DFT results

We ran DFT (r2SCAN) on Mg2GaPN4 (Pmn21) and found that its lattice constant a is 6.144 Å, its lattice constant b is 5.633 Å, its lattice constant c is 5.075 Å, its density is 3.882 g/cm³, its mean distance to the nearest neighbour is 1.780 Å and its shortest distance from N to its first shell of neighbours is 1.642 Å.